Calculated properties

trigonal RhNiKBr6 (P312) by r2SCAN+U+rVV10 => hole effective mass in the ab plane 12 m₀, hole effective mass along the c axis 4.3 m₀
tetragonal Hf3SiO8 (I-42m) by r²SCAN => hole effective mass in the ab plane 2.8 m₀, hole effective mass along the c axis 3.1 m₀
Sr2ZnS3 (Pnma) by r²SCAN => hole effective mass along the c axis 1.0 m₀, m_h* along a 1.1 m₀, b-axis hole effective mass 2.6 m₀
PbAl2Se2S2 (Cccm) by r2SCAN+rVV10 => b-axis hole effective mass 0.33 m₀, m_h* along a 1.7 m₀, hole effective mass along the c axis 1.9 m₀
orthorhombic LiRb2CsBr4 (Cmcm) by r2SCAN+rVV10 => m_h* along a 2.1 m₀, b-axis hole effective mass 38 m₀
triclinic C12H14N2O (P-1) by r2SCAN+rVV10 => hole effective mass m_h* at 5° to the [10−1] axis 8.0 m₀, hole effective mass at 4° from the b axis 18 m₀
chalcopyrite silver indium sulfide (I-42d) by r²SCAN => hole effective mass in the ab plane 1.1 m₀, hole effective mass along the c axis 0.53 m₀
AgMn2PaO6 (R3) by r2SCAN+U => hole effective mass in the ab plane 0.80 m₀, hole effective mass along the c axis 1.1 m₀
orthorhombic Ti2CaBaO6 (Amm2) by r²SCAN => m_h* along a 0.97 m₀, b-axis hole effective mass 1.1 m₀
hexagonal Mo3WTe2Se6 (P-6m2) by r2SCAN+rVV10 => hole effective mass in the ab plane 0.64 m₀
rhombohedral Ti4SnP6O24 (R-3) by r²SCAN => hole effective mass in the ab plane 8.9 m₀, hole effective mass along the c axis 5.4 m₀
tetragonal YCaSe2F (P4/nmm) by r²SCAN => hole effective mass in the ab plane 0.72 m₀